Calculated properties

Q: What does r²SCAN+D4 give for monoclinic Sb₂PSe₂ [#12]?
A: The density is 5.54 g cm⁻³ and the energy above the lowest-energy combination of other phases is 28 meV atom⁻¹.

Task: estimate the r²SCAN+rVV10 result for hexagonal Pd₂BiSb [#187].
Answer: density 10.58 g cm⁻³, energy above the lowest-energy combination of other phases 12 meV atom⁻¹, cohesive energy of the solid 3.92 eV atom⁻¹ and density of states at the Fermi level 0.44 per eV per atom

Q: What does r²SCAN0 give for Ba15Hf16SnO48 [R3m] (no spin)?
A: The density is 8.36 g cm⁻³.

Q: What does r²SCAN0 give for tetragonal Ba₁₆RhZr₇O₃₂ [#123]?
A: The density is 6.20 g cm⁻³ and the energy above the lowest-energy combination of other phases is -3 meV atom⁻¹.